First-principles data

formula, case, method, remark, result
the reaction Si2Cl6* → SiCl2SiCl3* + Cl* on Si-terminated TaSi2(10-12) precovered with 15.7 F per nm², 1.53 nm² cell, r2SCAN+rVV10//rev-vdW-DF2, "the same calculation in rev-vdW-DF2 missed its lab check on clean surfaces' barriers; the surface itself rearranges; the layer rearranges into a lower form than its reference; the layer has a lower arrangement that the search missed; the barrier may be far too high, as the path may not begin at the reactant's lowest pose; counts from the reactant's rearranged layer; the top may be too high, as its layer is in a higher form than the reactant's; the search may have missed a lower arrangement of the layer; may include a further rebuilding of the surface; no saddle was found on the path", "barrier along the proposed path, relative to the adsorbed reactant 2.55 eV"
reaction Al(acac)Cl* → AlCl* + acac* on Al-terminated Ni2Al3(10-11), acac: acetylacetonate, RPBE//rev-vdW-DF2, no saddle was found on the path, "barrier along the proposed path, relative to the adsorbed reactant 0.97 eV"
the reaction SiH(CH3)3* → Si(CH3)3* + H* on Ru(0001) precovered with 1.3 hfac per nm², "1.59 nm² cell, hfac: hexafluoroacetylacetonate", rev-vdW-DF2, this method missed its lab check on clean surfaces' barriers; an adsorbed state may be short-lived; it may split as it lands; no saddle was found on the path, "barrier along the proposed path, relative to the adsorbed reactant 0.02 eV"
BH3* → BH2* + H* on acac-precovered Ir(111) (3.1 acac/nm²), "1.61 nm² cell, acac: acetylacetonate", rev-vdW-DF2, this method missed its lab check on clean surfaces' barriers; an adsorbed state may be short-lived; the layer has a lower arrangement that the search missed; the search may have missed a lower arrangement of the layer; no saddle was found on the path; further bonds break past the saddle; the top lies below the separated reactants or products, "barrier along the proposed path, relative to the adsorbed reactant 0.08 eV"
surface reaction Si2H6(a) → 2 SiH3(a) on Si-terminated NbSi2 (10-12) precovered with 5.2 I per square nanometre, periodic surface cell of 1.53 square nanometres, RPBE//rev-vdW-DF2, "the surface itself rearranges; an adsorbed state may be short-lived; the layer rearranges into a higher form than its reference, and a lower one may exist; no saddle, and the path may rise further; the reactant is unbound in this method, so this means little", "barrier along the proposed path, relative to the adsorbed reactant 1.92 eV"
reaction Al(CH3CH(CH2)CH3)2(CH3)* → Al(CH3CH(CH2)CH3)(CH3)* + CH3CH(CH2)CH3* on Al-terminated D023-ZrAl3(110), -, RPBE//rev-vdW-DF2, "no saddle, as the path falls straight to the products", "barrier along the proposed path, relative to the adsorbed reactant 0.14 eV; energy of the highest point on the proposed path relative to the gas-phase reactant 0.15 eV"
surface reaction Al(CH3)F_ads → AlF_ads + CH3_ads over Rh(100), -, r2SCAN+rVV10//rev-vdW-DF2, the same calculation in rev-vdW-DF2 missed its lab check; no saddle was found on the path, "barrier along the proposed path, relative to the adsorbed reactant 0.00 eV"
the reaction SiH3I* → SiH3* + I* on Si-terminated HfSi(210) (axes b < c < a), -, r2SCAN+rVV10//rev-vdW-DF2, the same calculation in rev-vdW-DF2 missed its lab check; it probably has a faster way to split; no saddle was found on the path, "barrier along the proposed path, relative to the adsorbed reactant 0.00 eV; energy of the highest point on the proposed path relative to the gas-phase reactant -2.05 eV"
decomposition of adsorbed Ti(NH2)(HI)I2 to adsorbed Ti(NH2)I2 and adsorbed HI on N/Ti-terminated TiN(100), -, rev-vdW-DF2, this method missed its lab check; a bond is so stretched that an adsorbate may be little more than its pieces; no saddle was found on the path; the top lies below the separated reactants or products, "barrier along the proposed path, relative to the adsorbed reactant 0.03 eV"
Ni(PF3)4* → Ni(PF3)3* + PF3* step on a mixed Ni/Si-terminated NiSi(111) slab carrying 2.6 co-adsorbed N(CH3)2 per nm², periodic surface cell of 1.54 square nanometres, r2SCAN+rVV10//rev-vdW-DF2, the same calculation in rev-vdW-DF2 missed its lab check on clean surfaces' barriers; no saddle was found on the path, "barrier along the proposed path, relative to the adsorbed reactant 1.33 eV; energy of the highest point on the proposed path relative to the gas-phase reactant 0.75 eV"
the reaction Si3H8* → SiH3SiH2* + SiH3* on Si-terminated CoSi2(111) precovered with 6.3 CH2CHCH2 per nm², 1.12 nm² cell, r2SCAN+rVV10//rev-vdW-DF2, "the same calculation in rev-vdW-DF2 missed its lab check on clean surfaces' barriers; the surface itself rearranges; the search may have missed a lower arrangement of the layer; no saddle, and the path may rise further", "barrier along the proposed path, relative to the adsorbed reactant 2.91 eV; energy of the highest point on the proposed path relative to the gas-phase reactant 2.47 eV"
RuF5* → RuF4* + F* on Ru/Si-terminated CsCl-type RuSi(110) with 10.3 F/nm² preadsorbed, periodic surface cell of 0.97 square nanometres, optB88-vdW//rev-vdW-DF2, "the same calculation in rev-vdW-DF2 missed its lab check on clean surfaces' barriers; the surface itself rearranges; the layer rearranges into a lower form than its reference; an adsorbed state may be short-lived; the layer has a lower arrangement that the search missed; counts from the reactant's rearranged layer; the top may be too high, as its layer is in a higher form than the reactant's; the search may have missed a lower arrangement of the layer; may include a further rebuilding of the surface; the layer is metastable; no saddle was found on the path", "barrier along the proposed path, relative to the adsorbed reactant 0.44 eV"
reaction O2* → 2 O* on Si/Ti-terminated C54-TiSi2(131) (axes a < b < c), -, RPBE//rev-vdW-DF2, "it probably has a faster way to split; no saddle, as the path falls straight to the products", "barrier along the proposed path, relative to the adsorbed reactant 0.09 eV; energy of the highest point on the proposed path relative to the gas-phase reactant -2.41 eV"
reaction Cu(P(CH3)3)(acac)* → Cu(P(CH3)3)* + acac* on Al/Cu-terminated θ-CuAl2(101), acac: acetylacetonate, RPBE//rev-vdW-DF2, "no saddle, as the path falls straight to the products", "barrier along the proposed path, relative to the adsorbed reactant 0.19 eV; energy of the highest point on the proposed path relative to the gas-phase reactant -0.71 eV"
the reaction SiH4* → SiH3* + H* on Mo(110) precovered with 2.3 acac per nm², "1.75 nm² cell, acac: acetylacetonate", r2SCAN+rVV10//rev-vdW-DF2, "the same calculation in rev-vdW-DF2 missed its lab check on clean surfaces' barriers; an adsorbed state may be short-lived; it may split as it lands; the layer has a lower arrangement that the search missed; no saddle, as the path falls straight to the products", "barrier along the proposed path, relative to the adsorbed reactant 0.09 eV"
surface reaction SiH2CH3_ads → SiHCH3_ads + H_ads on single-crystal Pt(111), -, optB88-vdW//rev-vdW-DF2, the same calculation in rev-vdW-DF2 missed its lab check; no saddle was found on the path; a reactant or product has no intact minimum; further bonds break past the saddle; the top lies below the separated reactants or products, "barrier along the proposed path, relative to the adsorbed reactant -0.01 eV"
the reaction Ni(tmeda)Cl2* → Ni(tmeda)Cl* + Cl* on Al/Ni-terminated NiAl(110) precovered with 6.1 Cl per nm², "1.64 nm² cell, tmeda: tetramethylethylenediamine", optB88-vdW//rev-vdW-DF2, "the same calculation in rev-vdW-DF2 missed its lab check on clean surfaces' barriers; the barrier may be too high, as the path starts above the reactants' lowest state; the layer rearranges into a higher form than its reference, and a lower one may exist; the search may have missed a lower arrangement of the layer; no saddle was found on the path", "barrier along the proposed path, relative to the adsorbed reactant 0.66 eV; shift in the gas-referenced energy maximum of the proposed path relative to the clean surface 0.08 eV"
bond cleavage in MoF6* forming MoF5* + F* on Si-terminated tetragonal MoSi2(112) after preadsorption of 14.5 F atoms nm⁻², periodic surface cell of 1.24 square nanometres, rev-vdW-DF2, "this method missed its lab check on clean surfaces' barriers; the surface itself rearranges; the layer rearranges into a lower form than its reference; it may split as it lands; the layer has a lower arrangement that the search missed; counts from the reactant's rearranged layer; the top may be too high, as its layer is in a higher form than the reactant's; may include a further rebuilding of the surface; no saddle was found on the path", "barrier along the proposed path, relative to the adsorbed reactant 0.21 eV"
the reaction SiF2I* → SiF2* + I* on Si/Ti-terminated Ti5Si3(0001), -, r2SCAN+rVV10//rev-vdW-DF2, "the same calculation in rev-vdW-DF2 missed its lab check; run without spin, with rev-vdW-DF2's change with spin added; the program warned about an electronic state; the barrier may be far too high, as the top wasn't joined to the reactant; no saddle, as the path falls straight to the products", "barrier along the proposed path, relative to the adsorbed reactant 0.66 eV"
"MoO(HCl)(NH)_ads → MoO(NH)_ads + HCl_ads on Mo2N(001) (β phase, Mo/N surface termination)", -, RPBE//rev-vdW-DF2, the program warned about an electronic state; no saddle was found on the path; the top lies below the separated reactants or products, "barrier along the proposed path, relative to the adsorbed reactant 0.00 eV"
Co(CO)2* → Co(CO)* + CO* step on a mixed Al/Co-terminated CoAl(110) slab carrying 5.5 co-adsorbed AlCl per nm², periodic surface cell of 0.91 square nanometres, rev-vdW-DF2, "this method missed its lab check on clean surfaces' barriers; the layer rearranges into a higher form than its reference, and a lower one may exist; no saddle, as the path falls straight to the products; the top lies below the separated reactants or products", "barrier along the proposed path, relative to the adsorbed reactant -0.01 eV"
the reaction cyclo[C(CH3)N(CH3)SiHN(CH3)]* → cyclo[C(CH3)N(CH3)SiN(CH3)]* + H* on Ni(111), -, RPBE//rev-vdW-DF2, "the barrier may be far too high, as the top wasn't joined to the reactant; no saddle, as the path falls straight to the products", "barrier along the proposed path, relative to the adsorbed reactant 0.50 eV"
"cleavage of bromine from surface-bound MoO2Br, with MoO2 and Br both staying adsorbed, on Mo5Si3(110) terminated by silicon", -, RPBE//rev-vdW-DF2, "no saddle, and the path may rise further", "barrier along the proposed path, relative to the adsorbed reactant 0.04 eV"
the reaction NiCp(NO)* → Ni(Cp)* + NO* on Ni-terminated δ-Ni2Si(100) (axes b < a < c) precovered with 4.8 I per nm², 1.05 nm² cell, RPBE//rev-vdW-DF2, "no saddle was found on the path; the reactant is unbound in this method, so this means little", "barrier along the proposed path, relative to the adsorbed reactant 0.22 eV"